Relaxed structures from a DFT study of As on Ga's site near the interface of HfO2 on GaAs(110)

They can include metastable forms and reference structures, such as a clean host or a free molecule. Learned potentials proposed many of the starting structures, and made any amorphous part.

A periodic cell (As49Ga47H4Hf39O78, charge +2), relaxed in HSE06:
217
Lattice="11.3358 0 0 0 12.0234 0 -0.0142 0.5917 27.5038" pbc="T T T"
Ga 8.215 2.274 0.064
As 1.299 0.089 0.346
As 6.905 4.371 0.269
As 1.346 4.02 0.446
Ga 8.689 10.37 0.45
Ga 2.937 2.087 0.473
Ga 8.523 6.146 0.616
As 7.348 8.301 0.618
As 2.648 10.094 0.611
Ga 2.742 5.954 0.806
As 1.306 8.047 0.78
Ga 5.903 0.246 2.155
As 9.832 2.158 2.158
Ga 5.725 4.172 2.421
As 4.328 10.246 2.408
Ga 0.007 0.205 2.478
As 4.337 2.131 2.459
Ga 11.332 4.059 2.481
As 9.975 6.118 2.543
As 4.354 6.188 2.544
Ga 5.741 8.194 2.476
As 9.938 10.242 2.541
Ga 11.219 8.202 2.778
As 7.067 0.143 4.34
Ga 8.533 2.131 4.294
As 1.47 4.14 4.425
As 7.114 4.133 4.427
As 1.432 0.221 4.463
Ga 2.933 2.162 4.481
Ga 2.863 6.166 4.52
Ga 8.491 6.152 4.505
As 7.105 8.194 4.493
Ga 2.804 10.225 4.471
Ga 8.501 10.212 4.524
As 1.46 8.18 4.589
As 9.92 2.17 6.339
Ga 5.689 0.174 6.386
Ga 0.021 4.165 6.415
As 4.265 10.2 6.43
Ga 0.009 0.186 6.495
As 4.283 2.166 6.495
Ga 5.701 4.162 6.459
As 4.287 6.17 6.5
As 9.934 6.174 6.472
Ga 5.675 8.19 6.489
As 9.944 10.194 6.498
Ga 0.004 8.184 6.574
Ga 8.509 2.179 8.368
As 1.454 4.182 8.391
As 7.115 12.179 8.368
Ga 2.842 2.164 8.495
As 7.091 4.175 8.464
Ga 2.865 6.181 8.517
Ga 8.505 6.182 8.476
As 1.451 8.177 8.527
As 7.094 8.199 8.477
Ga 2.829 10.209 8.46
Ga 8.539 10.184 8.519
As 1.41 12.202 8.505
As 9.974 2.204 10.337
Ga 5.67 12.191 10.349
Ga 0.057 4.2 10.38
As 4.237 2.154 10.497
Ga 5.622 4.176 10.456
As 4.259 6.207 10.533
As 9.929 6.173 10.459
Ga 0.05 8.141 10.547
Ga 5.64 8.235 10.463
As 4.199 10.219 10.473
As 9.995 10.158 10.515
Ga 0.014 12.208 10.561
As 7.283 12.186 12.199
Ga 8.487 2.284 12.254
As 1.518 4.173 12.338
As 7.023 4.198 12.447
Ga 8.377 6.218 12.364
As 7.019 8.232 12.459
Ga 8.564 10.121 12.503
Ga 2.73 10.214 12.503
Ga 2.897 2.134 12.595
As 1.454 8.118 12.574
As 1.359 12.235 12.647
Ga 2.963 6.146 12.661
Ga 5.675 12.106 13.922
As 10.008 2.347 14.201
Ga 11.318 4.504 14.156
As 9.667 6.252 14.407
Ga 11.176 8.206 14.417
As 4.157 10.241 14.41
Ga 5.683 4.17 14.533
Ga 5.642 8.256 14.515
As 4.346 2.065 14.561
Ga 11.116 12.241 14.626
As 9.79 10.203 14.678
As 4.289 6.194 14.759
H 8.959 2.403 15.293
O 1.141 5.054 15.444
O 6.467 11.701 15.599
H 6.604 8.475 15.731
O 7.005 4.148 15.97
O 0.403 8.034 16.311
O 0.078 0.755 16.512
Hf 4.367 11.967 16.605
Hf 8.319 5.629 16.73
Hf 1.572 6.277 16.812
O 8.659 7.907 17.212
O 9.049 3.832 17.31
Hf 10.233 9.08 17.315
Hf 7.221 11.627 17.378
O 3.083 1.229 17.467
O 5.862 1.217 17.468
O 6.53 6.324 17.452
O 2.731 10.793 17.476
Hf 10.389 2.353 17.63
Hf 6.924 2.887 17.626
O 3.245 7.519 17.637
O 8.542 1.32 17.715
O 2.899 4.943 17.698
O 5.367 10.539 17.776
O 8.96 10.66 17.81
O 5.1 3.811 17.89
Hf 4.634 5.97 18.012
O 0.26 5.578 18.065
Hf 1.302 12.238 18.051
O 1.084 2.495 18.206
Hf 3.208 3.056 18.378
Hf 3.701 9.335 18.459
O 8.726 5.973 18.74
O 0.042 10.464 18.673
Hf 7.434 7.589 18.923
O 10.826 0.979 19.131
O 10.633 7.972 19.055
O 5.279 7.786 19.248
O 7.258 11.805 19.49
Hf 10.551 5.96 19.637
Hf 9.335 11.733 19.561
O 7.154 3.246 19.668
O 10.422 3.498 19.675
O 2.146 9.111 19.863
O 7.675 9.28 19.912
O 1.937 0.707 19.987
O 4.871 5.264 20.01
O 4.338 2.168 20.058
O 2.251 3.78 20.05
O 4.199 10.386 20.214
Hf 0.72 2.44 20.42
Hf 0.153 9.203 20.356
Hf 6.272 10.505 20.634
O 7.243 6.826 20.826
Hf 8.779 3.414 20.916
O 8.936 1.277 20.967
Hf 5.523 3.488 20.963
O 0.668 6.391 21.063
O 10.105 10.634 21.073
Hf 3.494 0.623 21.237
O 9.404 5.305 21.232
Hf 5.256 6.854 21.238
O 3.283 7.104 21.49
Hf 2.281 5.176 21.562
O 5.418 12.112 21.625
O 10.053 8.067 21.672
Hf 3.106 9.195 21.72
O 5.263 8.865 21.911
O 0.162 1.306 22.08
O 0.909 3.713 22.121
O 7.214 4.336 22.119
O 1.132 8.948 22.232
O 4.094 4.267 22.264
O 7.507 10.844 22.361
O 2.873 1.874 22.603
Hf 8.169 6.262 22.567
O 3.056 11.088 22.569
O 5.92 2.321 22.721
Hf 9.185 9.595 22.709
Hf 9.664 0.924 22.842
O 9.316 3.002 22.853
Hf 0.198 7.257 23.023
O 5.87 6.529 23.171
O 7.755 8.272 23.345
O 1.778 5.917 23.392
Hf 6.254 12.269 23.411
O 9.986 6.087 23.622
Hf 0.96 2.416 23.721
O 10.045 11.154 23.77
Hf 5.837 8.672 23.91
O 7.91 1.141 24.034
Hf 4.219 3.03 23.961
Hf 7.579 3.182 23.985
O 3.515 8.955 24.021
O 10.256 8.628 24.172
O 5.545 10.613 24.364
O 4.561 0.928 24.474
O 7.807 5.32 24.468
Hf 3.412 11.343 24.54
O 10.733 1.449 24.614
O 1.725 12.396 24.691
O 3.994 5.036 24.786
O 2.418 3.202 24.857
O 0.178 4.239 24.903
O 5.914 3.544 25.015
Hf 5.807 5.691 25.155
O 0.888 7.299 25.188
Hf 2.021 5.222 25.271
Hf 11.281 11.66 25.346
Hf 9.8 5.095 25.354
O 0.975 9.87 25.398
O 5.658 7.628 25.548
Hf 2.528 8.49 25.67
O 8.813 3.374 25.775
Hf 10.714 8.583 26.047
O 3.107 6.748 26.438
O 3.38 10.318 26.486
O 9.757 6.782 26.564
O 10.004 10.442 26.584
H 3.924 2.57 26.785
H 6.432 8.81 26.928
As 7.039 0.704 27.461

A periodic cell (As49Ga47H4Hf39O78, charge +1, net moment 1 μB), relaxed in HSE06:
217
Lattice="11.3358 0 0 0 12.0234 0 -0.0142 0.5917 27.5038" pbc="T T T"
As 7.032 0.121 0.006
Ga 8.192 2.289 0.084
As 6.889 4.389 0.285
As 1.256 0.103 0.443
Ga 2.871 2.097 0.507
As 1.35 4.087 0.453
Ga 8.68 10.374 0.471
Ga 8.495 6.178 0.623
As 7.3 8.332 0.654
Ga 2.708 6.07 0.768
As 1.32 8.154 0.77
As 2.689 10.193 0.766
Ga 5.87 0.257 2.213
As 9.806 2.209 2.191
Ga 5.69 4.209 2.427
Ga 11.294 0.248 2.534
As 4.314 2.162 2.473
Ga 11.318 4.111 2.471
As 4.325 6.23 2.532
Ga 5.7 8.247 2.53
As 9.957 6.166 2.552
As 4.293 10.298 2.596
As 9.924 10.262 2.569
Ga 11.241 8.238 2.752
Ga 8.515 2.177 4.321
As 7.069 0.183 4.378
As 1.454 4.173 4.429
As 7.089 4.174 4.437
As 1.411 0.253 4.506
Ga 2.917 2.192 4.494
Ga 2.854 6.196 4.517
Ga 8.482 6.183 4.516
As 7.093 8.219 4.527
Ga 8.486 10.236 4.543
As 1.442 8.203 4.608
Ga 2.775 10.254 4.587
Ga 5.683 0.199 6.411
As 9.909 2.202 6.363
Ga 0.018 4.19 6.423
Ga 11.329 0.215 6.526
As 4.272 2.19 6.509
Ga 5.688 4.188 6.469
As 4.274 6.193 6.508
As 9.923 6.192 6.487
Ga 5.667 8.209 6.518
As 4.263 10.224 6.511
As 9.937 10.216 6.516
Ga 11.329 8.2 6.586
Ga 8.502 2.199 8.385
As 1.451 4.199 8.4
As 7.113 12.197 8.39
As 1.404 0.195 8.532
Ga 2.838 2.18 8.508
As 7.081 4.193 8.475
Ga 2.861 6.198 8.527
Ga 8.499 6.196 8.488
As 1.443 8.192 8.543
As 7.092 8.213 8.502
Ga 2.821 10.223 8.513
Ga 8.535 10.199 8.533
As 9.972 2.213 10.35
Ga 0.058 4.207 10.387
Ga 5.67 12.201 10.367
As 4.236 2.162 10.508
Ga 5.619 4.186 10.465
As 4.256 6.217 10.544
As 9.928 6.179 10.468
Ga 5.639 8.242 10.485
As 4.2 10.228 10.512
As 9.994 10.166 10.529
Ga 0.046 8.147 10.559
Ga 0.011 12.217 10.58
As 7.284 12.191 12.214
Ga 8.489 2.288 12.265
As 1.524 4.173 12.339
As 7.024 4.199 12.449
Ga 8.379 6.218 12.371
As 7.023 8.233 12.475
Ga 8.564 10.124 12.515
Ga 2.725 10.214 12.526
Ga 2.902 2.135 12.605
As 1.455 8.117 12.583
Ga 2.966 6.145 12.674
As 1.359 12.238 12.662
Ga 5.672 12.103 13.932
As 10.014 2.346 14.206
Ga 11.327 4.5 14.156
As 9.676 6.245 14.406
Ga 11.179 8.201 14.423
As 4.16 10.233 14.422
Ga 5.692 4.157 14.536
Ga 5.645 8.25 14.528
As 4.345 2.062 14.572
Ga 11.117 12.236 14.637
As 9.792 10.198 14.681
As 4.302 6.182 14.763
H 8.966 2.414 15.296
O 1.164 5.057 15.426
O 6.472 11.684 15.597
H 6.599 8.477 15.747
O 7.024 4.121 15.954
O 0.408 8.025 16.308
O 0.082 0.736 16.511
Hf 4.374 11.943 16.621
Hf 8.331 5.611 16.725
Hf 1.574 6.263 16.817
O 8.666 7.897 17.199
O 9.058 3.816 17.31
Hf 10.242 9.068 17.322
O 6.54 6.296 17.421
Hf 7.238 11.613 17.374
O 3.082 1.203 17.47
O 5.864 1.194 17.468
O 2.738 10.769 17.475
Hf 10.391 2.334 17.639
Hf 6.927 2.866 17.616
O 3.243 7.499 17.612
O 8.537 1.31 17.68
O 2.895 4.928 17.705
O 5.093 3.779 17.849
O 5.377 10.52 17.779
O 8.982 10.657 17.81
O 0.245 5.551 18.043
Hf 4.642 5.945 17.99
Hf 1.3 12.209 18.055
O 1.082 2.467 18.206
Hf 3.204 3.033 18.377
Hf 3.703 9.305 18.456
O 8.727 5.96 18.724
O 0.066 10.433 18.664
Hf 7.429 7.576 18.903
O 10.639 7.949 19.048
O 10.815 0.948 19.126
O 5.283 7.753 19.203
O 7.264 11.8 19.475
Hf 10.55 5.938 19.627
Hf 9.33 11.706 19.586
O 7.159 3.213 19.655
O 10.427 3.472 19.676
O 2.154 9.069 19.841
O 7.679 9.279 19.869
O 1.922 0.68 19.989
O 4.323 2.14 20.045
O 2.244 3.754 20.044
O 4.93 5.217 19.967
O 4.189 10.394 20.206
Hf 0.719 2.412 20.434
Hf 0.17 9.171 20.355
Hf 6.275 10.489 20.622
O 7.256 6.81 20.794
Hf 5.527 3.446 20.948
Hf 8.779 3.402 20.919
O 8.948 1.263 20.969
O 0.658 6.358 21.053
O 10.135 10.607 21.069
Hf 3.498 0.553 21.22
O 9.405 5.291 21.215
Hf 5.271 6.801 21.217
O 3.291 7.037 21.363
Hf 2.279 5.158 21.55
O 5.434 12.124 21.59
O 10.055 8.048 21.665
Hf 3.13 9.13 21.713
O 5.306 8.823 21.811
O 0.173 1.284 22.104
O 0.941 3.666 22.131
O 7.223 4.336 22.105
O 4.104 4.252 22.238
O 1.144 8.905 22.219
O 7.562 10.884 22.304
O 2.943 1.783 22.644
Hf 8.17 6.263 22.555
O 3.063 11.022 22.576
O 5.959 2.324 22.705
Hf 9.187 9.578 22.703
O 9.325 2.994 22.847
Hf 9.668 0.906 22.854
Hf 0.189 7.231 23.027
O 5.88 6.498 23.148
O 7.729 8.274 23.274
O 1.784 5.902 23.371
Hf 6.287 12.283 23.373
O 9.985 6.052 23.605
Hf 0.955 2.401 23.764
O 3.571 8.566 23.782
O 10.046 11.14 23.781
Hf 5.78 8.642 23.864
Hf 4.242 3.049 23.958
Hf 7.596 3.189 23.989
O 7.928 1.145 24.052
O 10.215 8.597 24.17
O 5.516 10.605 24.186
O 4.692 1.012 24.542
O 7.82 5.325 24.466
Hf 3.432 11.517 24.511
O 10.704 1.444 24.629
O 1.689 12.47 24.729
O 2.438 3.225 24.838
O 4.008 5.057 24.791
O 0.187 4.23 24.914
O 5.931 3.561 25.008
Hf 5.827 5.702 25.16
O 0.845 7.265 25.162
Hf 2.031 5.256 25.267
O 0.93 9.858 25.323
Hf 9.812 5.103 25.365
Hf 11.267 11.65 25.371
O 5.744 7.636 25.536
Hf 2.573 8.539 25.495
O 8.815 3.392 25.797
Hf 10.73 8.574 26.038
O 3.49 10.221 26.001
O 3.098 6.824 26.407
O 9.734 6.79 26.576
O 9.994 10.435 26.599
H 3.86 2.561 26.82
H 6.38 8.863 26.967

A periodic cell (As49Ga47H4Hf39O78), relaxed in HSE06:
217
Lattice="11.3358 0 0 0 12.0234 0 -0.0142 0.5917 27.5038" pbc="T T T"
Ga 8.166 2.289 0.062
As 6.896 4.422 0.269
As 1.333 0.087 0.371
Ga 2.85 2.142 0.417
As 1.394 4.176 0.428
As 2.854 10.152 0.439
Ga 8.734 10.351 0.428
Ga 2.723 6.196 0.691
Ga 8.463 6.225 0.71
As 1.326 8.245 0.696
As 7.303 8.363 0.652
Ga 5.83 0.213 2.144
As 9.836 2.211 2.134
Ga 0.037 0.261 2.441
As 4.322 2.172 2.381
Ga 11.329 4.139 2.416
Ga 5.68 4.238 2.404
As 4.322 6.265 2.491
Ga 5.696 8.282 2.517
As 4.246 10.281 2.456
As 9.945 10.305 2.541
As 9.986 6.201 2.566
Ga 11.269 8.286 2.683
As 7.063 0.202 4.309
Ga 8.53 2.189 4.26
Ga 2.931 2.199 4.426
As 1.46 4.181 4.388
As 7.097 4.189 4.406
As 1.421 0.264 4.466
Ga 2.854 6.214 4.475
Ga 8.487 6.203 4.509
As 7.104 8.245 4.503
Ga 2.802 10.271 4.487
Ga 8.494 10.266 4.506
As 1.449 8.226 4.562
As 9.908 2.211 6.325
Ga 5.689 0.207 6.361
Ga 0.026 4.195 6.389
Ga 5.696 4.199 6.444
As 4.258 10.236 6.448
Ga 0.005 0.229 6.489
As 4.276 2.201 6.462
As 4.278 6.206 6.472
As 9.932 6.202 6.476
Ga 0.002 8.217 6.546
Ga 5.671 8.227 6.489
As 9.94 10.233 6.488
As 7.11 0.181 8.356
Ga 8.506 2.205 8.358
As 1.454 4.205 8.375
As 1.405 0.202 8.509
Ga 2.845 2.186 8.473
As 7.082 4.2 8.461
Ga 2.867 6.207 8.495
Ga 8.507 6.203 8.481
As 1.444 8.201 8.515
As 7.093 8.221 8.479
Ga 2.831 10.233 8.467
Ga 8.54 10.208 8.512
As 9.974 2.215 10.328
Ga 5.668 12.201 10.343
Ga 0.063 4.208 10.372
As 4.231 2.164 10.487
Ga 5.62 4.188 10.461
As 4.252 6.22 10.522
As 9.932 6.181 10.467
Ga 0.055 8.154 10.548
Ga 5.641 8.245 10.466
As 4.194 10.23 10.482
As 9.993 10.169 10.518
Ga 0.017 12.219 10.573
As 7.287 12.191 12.187
Ga 8.502 2.284 12.258
As 1.516 4.172 12.335
Ga 8.381 6.206 12.379
As 7.02 4.188 12.456
As 7.021 8.224 12.46
Ga 8.56 10.122 12.512
Ga 2.738 10.222 12.523
Ga 2.895 2.127 12.595
As 1.446 8.124 12.589
Ga 2.959 6.146 12.658
As 1.345 12.233 12.675
Ga 5.721 12.102 13.95
As 10.01 2.342 14.21
Ga 11.326 4.494 14.171
As 9.652 6.223 14.433
Ga 11.159 8.18 14.445
As 4.194 10.235 14.406
Ga 5.639 8.222 14.515
As 4.346 2.042 14.559
Ga 5.676 4.147 14.557
As 4.277 6.17 14.75
As 9.771 10.192 14.7
Ga 11.097 12.234 14.687
H 8.958 2.44 15.292
O 1.182 5.064 15.42
O 6.568 11.722 15.585
H 6.621 8.415 15.714
O 6.978 4.104 16.002
O 0.387 7.991 16.313
O 0.045 0.699 16.563
Hf 4.352 11.946 16.621
Hf 8.296 5.576 16.774
Hf 1.57 6.253 16.834
O 8.622 7.917 17.242
Hf 10.238 9.083 17.342
O 9.019 3.772 17.357
Hf 7.227 11.586 17.401
O 3.038 1.19 17.483
O 5.815 1.16 17.48
O 6.507 6.275 17.486
O 2.786 10.764 17.496
O 3.269 7.491 17.623
O 5.39 10.455 17.647
O 8.453 1.292 17.739
Hf 6.878 2.838 17.673
Hf 10.324 2.248 17.766
O 2.853 4.906 17.776
O 5.035 3.751 17.9
O 0.219 5.526 18.03
O 8.971 10.653 17.98
Hf 4.618 5.908 18.08
Hf 1.266 12.137 18.111
O 1.017 2.373 18.295
Hf 3.153 2.988 18.428
Hf 3.795 9.305 18.451
O 0.242 10.273 18.525
O 8.702 5.947 18.75
Hf 7.422 7.599 18.935
O 10.604 7.909 19.037
O 10.735 0.789 19.21
O 5.278 7.77 19.248
O 7.063 11.798 19.51
Hf 10.536 5.904 19.627
O 7.102 3.221 19.696
O 10.395 3.411 19.702
Hf 9.132 11.654 19.834
O 2.292 9.085 19.861
O 4.896 5.205 20.041
O 7.662 9.279 19.998
O 1.934 0.631 20.061
O 4.377 2.039 20.089
O 2.227 3.637 20.116
O 4.345 10.594 20.173
Hf 0.255 9.097 20.286
Hf 0.66 2.287 20.527
O 7.226 6.756 20.779
Hf 8.735 3.424 20.941
Hf 6.353 10.531 20.858
O 8.882 1.364 20.953
O 0.653 6.361 21.001
O 10.326 10.496 20.99
Hf 5.469 3.428 21.057
Hf 3.649 12.416 21.126
O 9.419 5.289 21.265
Hf 5.26 6.82 21.258
O 3.27 6.961 21.314
Hf 2.232 5.114 21.551
O 10.05 7.998 21.677
Hf 3.109 9.053 21.759
O 5.28 8.862 21.869
O 8.083 11.163 21.943
O 0.836 3.651 22.122
O 7.161 4.332 22.112
O 11.291 1.338 22.232
O 1.142 8.825 22.182
O 3.975 4.187 22.293
O 5.399 11.746 22.297
O 2.764 10.952 22.373
Hf 8.151 6.295 22.557
O 3.128 1.446 22.743
Hf 9.232 9.571 22.675
O 5.792 2.363 22.787
Hf 9.394 0.836 22.891
O 9.239 2.994 22.921
Hf 0.162 7.247 23.022
O 7.734 8.265 23.118
O 5.854 6.527 23.18
O 1.651 5.864 23.352
O 9.905 6.152 23.709
O 3.512 8.248 23.686
O 10.109 11.146 23.739
Hf 0.464 2.654 23.885
Hf 4.111 2.997 24.04
Hf 7.429 3.191 23.96
Hf 5.786 8.752 23.954
O 7.71 1.153 24.093
O 10.324 8.695 24.194
Hf 2.922 11.833 24.163
Hf 6.08 12.065 24.156
O 6.891 10.328 24.439
O 7.716 5.341 24.451
O 2.203 3.385 24.632
O 1.377 0.903 24.706
O 10.333 1.436 24.765
O 3.918 5.073 24.844
O 4.258 10.319 24.819
O 4.439 1.01 24.859
O 11.32 4.366 25.04
O 5.822 3.596 25.06
Hf 5.736 5.742 25.148
O 0.99 7.505 25.116
O 1.47 10.356 25.11
Hf 1.996 5.405 25.262
Hf 11.183 11.752 25.341
Hf 9.584 5.179 25.434
Hf 2.824 8.804 25.404
O 5.733 7.675 25.573
O 8.683 3.41 25.792
Hf 10.783 8.507 26.064
O 3.154 7.015 26.365
O 9.705 6.895 26.607
O 10.113 10.396 26.583
H 3.791 2.759 26.681
H 6.434 8.831 26.933
As 7.049 0.681 27.449

A periodic cell (As49Ga47H4Hf39O78), relaxed in HSE06:
217
Lattice="11.3358 0 0 0 12.0234 0 -0.0142 0.5917 27.5038" pbc="T T T"
As 7.001 0.156 0.03
Ga 8.185 2.309 0.125
As 6.887 4.414 0.305
As 1.363 4.156 0.432
As 1.262 0.078 0.463
Ga 2.807 2.097 0.466
Ga 8.615 10.396 0.519
As 2.86 10.214 0.583
Ga 2.681 6.189 0.701
Ga 8.449 6.249 0.654
As 1.319 8.248 0.734
As 7.229 8.377 0.691
Ga 5.812 0.25 2.232
As 9.812 2.241 2.199
As 4.279 2.188 2.433
Ga 5.641 4.247 2.425
Ga 11.303 4.165 2.44
Ga 11.307 0.275 2.509
As 4.286 6.273 2.504
As 9.94 6.218 2.559
Ga 5.638 8.307 2.565
As 4.219 10.327 2.61
As 9.912 10.299 2.582
Ga 11.25 8.28 2.705
Ga 8.498 2.216 4.31
As 7.055 0.222 4.376
As 1.432 4.207 4.414
As 7.062 4.208 4.43
As 1.388 0.279 4.514
Ga 2.891 2.219 4.464
Ga 2.829 6.233 4.494
Ga 8.46 6.216 4.513
As 7.073 8.252 4.534
Ga 8.468 10.269 4.542
As 1.424 8.242 4.595
Ga 2.774 10.29 4.588
Ga 5.668 0.223 6.402
As 9.89 2.233 6.362
Ga 0.002 4.217 6.41
Ga 11.313 0.246 6.522
As 4.252 2.216 6.49
Ga 5.668 4.215 6.462
As 4.255 6.222 6.494
As 9.906 6.218 6.486
Ga 5.65 8.239 6.52
As 9.921 10.243 6.519
As 4.243 10.251 6.525
Ga 11.316 8.227 6.567
As 7.099 0.197 8.386
Ga 8.488 2.223 8.381
As 1.438 4.221 8.392
As 1.389 0.216 8.535
Ga 2.826 2.201 8.492
As 7.065 4.215 8.473
Ga 2.849 6.222 8.512
Ga 8.488 6.216 8.488
As 1.428 8.214 8.535
As 7.079 8.233 8.506
Ga 2.812 10.245 8.515
Ga 8.523 10.22 8.532
As 9.962 2.23 10.348
Ga 0.05 4.223 10.38
Ga 5.659 12.216 10.359
As 4.224 2.178 10.5
Ga 5.609 4.202 10.464
As 4.244 6.232 10.536
As 9.918 6.194 10.471
Ga 5.632 8.257 10.487
As 4.189 10.243 10.515
As 9.984 10.181 10.532
Ga 0.039 8.163 10.553
Ga 0.002 12.234 10.581
As 7.282 12.201 12.2
Ga 8.485 2.299 12.266
As 1.514 4.183 12.337
Ga 8.376 6.222 12.378
As 7.014 4.207 12.455
As 7.017 8.238 12.48
Ga 8.558 10.132 12.519
Ga 2.723 10.227 12.525
Ga 2.895 2.144 12.599
As 1.449 8.127 12.582
Ga 2.96 6.152 12.665
As 1.35 12.248 12.668
Ga 5.681 12.113 13.924
As 10.006 2.348 14.209
Ga 11.327 4.497 14.166
As 9.672 6.242 14.418
Ga 11.178 8.195 14.427
As 4.169 10.239 14.411
Ga 5.687 4.157 14.547
Ga 5.638 8.243 14.53
As 4.338 2.062 14.569
Ga 11.113 12.241 14.649
As 9.791 10.199 14.69
As 4.287 6.18 14.762
H 8.963 2.423 15.302
O 1.176 5.044 15.432
O 6.517 11.704 15.567
H 6.595 8.461 15.749
O 7.019 4.113 15.968
O 0.421 8.007 16.303
O 0.081 0.728 16.52
Hf 4.375 11.938 16.605
Hf 8.331 5.595 16.741
Hf 1.59 6.25 16.822
O 8.671 7.913 17.217
O 9.049 3.795 17.331
Hf 10.27 9.072 17.324
O 6.546 6.285 17.445
Hf 7.242 11.596 17.356
O 3.084 1.186 17.481
O 5.862 1.174 17.457
O 2.767 10.758 17.472
Hf 6.923 2.85 17.632
O 3.272 7.486 17.619
O 8.523 1.294 17.706
Hf 10.386 2.309 17.686
O 2.892 4.915 17.744
O 5.394 10.482 17.689
O 5.085 3.762 17.853
O 8.988 10.65 17.852
O 0.25 5.532 18.036
Hf 4.653 5.922 18.029
Hf 1.296 12.176 18.062
O 1.076 2.43 18.232
Hf 3.201 3.008 18.394
Hf 3.758 9.302 18.442
O 0.151 10.373 18.6
O 8.742 5.964 18.723
Hf 7.452 7.591 18.913
O 10.675 7.941 19.037
O 10.799 0.88 19.139
O 5.308 7.759 19.21
O 7.19 11.776 19.466
Hf 10.568 5.939 19.625
Hf 9.267 11.694 19.639
O 7.152 3.206 19.665
O 10.438 3.426 19.679
O 2.225 9.07 19.846
O 1.911 0.641 20.007
O 4.381 2.069 20.041
O 4.94 5.188 19.994
O 7.75 9.27 19.951
O 2.269 3.67 20.085
O 4.272 10.466 20.168
Hf 0.223 9.162 20.338
Hf 0.712 2.344 20.481
Hf 6.351 10.484 20.725
O 7.265 6.771 20.768
O 8.923 1.283 20.934
Hf 8.785 3.401 20.916
Hf 5.536 3.403 21.002
O 0.68 6.326 21.032
O 10.226 10.603 21.043
Hf 3.602 12.455 21.1
O 9.426 5.286 21.213
Hf 5.294 6.786 21.223
O 3.308 6.979 21.323
Hf 2.285 5.124 21.55
O 10.105 8.045 21.63
Hf 3.159 9.072 21.721
O 5.329 8.822 21.808
O 5.439 11.968 21.831
O 0.914 3.648 22.123
O 7.235 4.324 22.103
O 0.09 1.309 22.184
O 1.18 8.85 22.217
O 7.791 11.058 22.224
O 4.078 4.188 22.263
Hf 8.164 6.251 22.548
O 2.954 10.96 22.472
O 3.138 1.541 22.679
O 5.964 2.322 22.727
Hf 9.214 9.564 22.675
Hf 9.556 0.833 22.841
O 9.33 2.977 22.847
Hf 0.178 7.215 23.017
O 5.893 6.445 23.141
O 7.737 8.254 23.16
O 1.759 5.875 23.355
O 9.954 6.062 23.623
Hf 6.299 12.206 23.6
O 3.625 8.409 23.719
O 10.051 11.124 23.79
Hf 0.632 2.576 23.862
Hf 5.793 8.584 23.903
Hf 4.222 3.014 23.981
Hf 7.588 3.193 23.989
O 7.914 1.174 24.112
O 10.212 8.596 24.155
Hf 3.099 11.899 24.241
O 6.142 10.433 24.37
O 7.799 5.329 24.469
O 4.71 0.982 24.634
O 10.454 1.462 24.696
O 2.333 3.283 24.677
O 1.429 0.703 24.755
O 3.989 5.032 24.86
O 5.921 3.541 25.016
O 0.096 4.305 24.969
O 0.859 7.335 25.104
Hf 5.819 5.667 25.201
Hf 2.032 5.337 25.269
O 0.868 9.977 25.321
Hf 9.715 5.184 25.422
Hf 2.555 8.697 25.384
O 3.507 10.407 25.406
Hf 11.111 11.725 25.442
O 5.841 7.583 25.572
O 8.781 3.441 25.832
Hf 10.729 8.628 26.033
O 3.099 6.975 26.342
O 9.694 6.877 26.596
O 9.909 10.439 26.62
H 3.775 2.622 26.745
H 6.337 8.934 26.984
